Calculated properties

1. Ti4VMo (space group Amm2): LDA (remark: doubtful: it includes the strain energy of another functional's geometry) V5Mo–Ti5Mo mixing energy (Cmmm endmembers as reference) 56.18 meV atom⁻¹